At the r2SCAN meta-GGA level, ZnZrSc in P4/nmm, #129 (lattice parameters set to ScZrAl values) shows a phonon-induced electrical resistivity parallel to the basal plane at 300 K of 53.04 μΩ cm, a phonon-limited electrical resistivity ρc at 300 K of 116.1 μΩ cm, an electron-phonon coupling constant λ of 0.690 and an electronic MFP λe (T = 300 K) of 2.231 nm. At the r2SCAN meta-GGA level, Sc2PSe in P4/mmm (on the lattice of Sc2AsSe) shows a phonon-induced electrical resistivity parallel to the basal plane at 300 K of 22.41 μΩ cm, a phonon-limited electrical resistivity ρc at 300 K of 21.95 μΩ cm, an electron-phonon coupling constant λ of 0.335 and an electronic MFP λe (T = 300 K) of 6.987 nm. At the r2SCAN meta-GGA level, AuPtLaMg in R3m, #160 shows a phonon-induced electrical resistivity parallel to the basal plane at 300 K of 13.68 μΩ cm, a phonon-limited electrical resistivity ρc at 300 K of 29.17 μΩ cm, an electron-phonon coupling constant λ of 0.274 and an electronic MFP λe (T = 300 K) of 10.76 nm. According to r2SCAN meta-GGA, Ta2BP in P63/mmc has a phonon-induced electrical resistivity parallel to the basal plane at 300 K of 21.76 μΩ cm, a phonon-limited electrical resistivity ρc at 300 K of 14.53 μΩ cm, an electron-phonon coupling constant λ of 0.206 and an electronic MFP λe (T = 300 K) of 15.10 nm.